A-type La2O3, substitutional N impurity at the O site complexed with a substitutional Zr impurity at the La site (NO–ZrLa), charge +1, spin 1/2, on the O site with 6 La at a mean 2.73 Å, about C1 symmetry, nucleus: La with 6 O at 2.35 to 2.72 Å and 1 N at 2.76 Å, 2.76 Å from the atom with the most spin by DD-PBE0 on HSE06 geometries (remark: this charge is never the stable one; the isotropic part lacks core polarization) -> ¹³⁹La isotropic hyperfine coupling constant -11.5 MHz, axial component T of the ¹³⁹La A-tensor (A∥ = a_iso + 2T) 1.75 MHz